DFT results

* orthorhombic AgCaAsO4 [Cmcm], p-type conduction: r2SCAN+SOC Seebeck coefficient at 900 K (doping 1e+18 per cm³) 810 μV/K, Seebeck coefficient at 900 K (doping 1e+19 per cm³) 612 μV/K, Seebeck coefficient at 900 K (doping 1e+20 per cm³) 414 μV/K, Seebeck coefficient at 900 K (doping 1e+21 per cm³) 216 μV/K
* monoclinic Sr2GeS4 [P2_1/m], p-type conduction: r2SCAN+SOC Seebeck coefficient at 900 K (doping 1e+18 per cm³) 696 μV/K, Seebeck coefficient at 900 K (doping 1e+19 per cm³) 497 μV/K, Seebeck coefficient at 900 K (doping 1e+20 per cm³) 301 μV/K, Seebeck coefficient at 900 K (doping 1e+21 per cm³) 122 μV/K
* tetragonal Ba5Hf4S13 (barium hafnium sulfide) [I4/mmm], p-type conduction: HSE06+SOC Seebeck coefficient at 900 K (doping 1e+18 per cm³) 744 μV/K, Seebeck coefficient at 900 K (doping 1e+19 per cm³) 553 μV/K, Seebeck coefficient at 900 K (doping 1e+20 per cm³) 354 μV/K, Seebeck coefficient at 900 K (doping 1e+21 per cm³) 155 μV/K
* monoclinic HfSrSiO5 [C2/c], p-type conduction: HSE06+SOC Seebeck coefficient at 900 K (doping 1e+18 per cm³) 798 μV/K, Seebeck coefficient at 900 K (doping 1e+19 per cm³) 600 μV/K, Seebeck coefficient at 900 K (doping 1e+20 per cm³) 402 μV/K, Seebeck coefficient at 900 K (doping 1e+21 per cm³) 203 μV/K
* orthorhombic Ca3Al2Si2 (calcium aluminum silicide) [Immm], conduction electrons: HSE06+SOC Seebeck coefficient at 900 K (doping 1e+18 per cm³) -2 μV/K, Seebeck coefficient at 900 K (doping 1e+19 per cm³) -2 μV/K, Seebeck coefficient at 900 K (doping 1e+20 per cm³) -2 μV/K, Seebeck coefficient at 900 K (doping 1e+21 per cm³) 0 μV/K
* Sr2TaO3N [Cmcm], holes: r2SCAN+SOC Seebeck coefficient at 900 K (doping 1e+18 per cm³) 628 μV/K, Seebeck coefficient at 900 K (doping 1e+19 per cm³) 432 μV/K, Seebeck coefficient at 900 K (doping 1e+20 per cm³) 235 μV/K, Seebeck coefficient at 900 K (doping 1e+21 per cm³) 64 μV/K
* cubic AlBa2SbO6 [Fm-3m], conduction electrons: r2SCAN+SOC Seebeck coefficient at 900 K (doping 1e+18 per cm³) -475 μV/K, Seebeck coefficient at 900 K (doping 1e+19 per cm³) -280 μV/K, Seebeck coefficient at 900 K (doping 1e+20 per cm³) -113 μV/K
* orthorhombic NbS8P2 [Cmce], conduction electrons: r2SCAN+SOC Seebeck coefficient at 900 K (doping 1e+18 per cm³) -723 μV/K, Seebeck coefficient at 900 K (doping 1e+19 per cm³) -525 μV/K, Seebeck coefficient at 900 K (doping 1e+20 per cm³) -327 μV/K, Seebeck coefficient at 900 K (doping 1e+21 per cm³) -135 μV/K